Computed values

In5AlAs2P2Sb2 (Pm) / r2SCAN+rVV10 (remark: doubtful: it includes the strain energy of another functional's geometry) / excess enthalpy over a mechanical mixture of Pm In5AlP4Sb2 and Pm In5AlAs4Sb2: 2.193 meV atom⁻¹